First-principles data

r2SCAN+rVV10 gives VPtSe2Te2 (P-3m1) a density of 7.808 g/cm³, a mean distance to the nearest neighbour of 2.615 Å, a lattice constant a of 3.734 Å, a lattice constant c of 11.61 Å and a mean distance from the V site to its 6 nearest neighbours of 2.713 Å. When PdTe (kotulskite, nickeline type, P63/mmc) is measured, the density is 9.18 g/cm³. r²SCAN gives palladium monotelluride (Fm-3m) a density of 8.998 g/cm³, a mean distance to the nearest neighbour of 2.785 Å, a lattice constant a of 5.569 Å and a shortest distance from Pd to another atom of 2.785 Å.